DFT results

We ran DFT-PBEsol on lateral Ag diffusion within the coincidence-lattice interface of Cu(111) on N-terminated TiN(111) (surface cell ratio 4:3, misorientation 30°, ε1 = -2.4% and ε2 = -2.4% in TiN) (remark: the same calculation in r2SCAN missed its lab check; an idealized interface) and found that its segregation energy referenced to the solute's lowest-energy site in bulk Cu (negative values favor segregation) is -0.05 eV.

When diffusion of Cl along the Cu(111)–TaN(0001) coincidence boundary, with Ta-terminated WC-type TaN (surface cell ratio 4:3, misorientation 30°, ε1 = -0.6% and ε2 = -0.6% in TaN) is calculated with RPBE (remark: the same calculation in r2SCAN missed its lab check; an idealized interface; may depend on the cell's width), the segregation energy referenced to the solute's lowest-energy site in bulk Cu (negative values favor segregation) is -1.22 eV.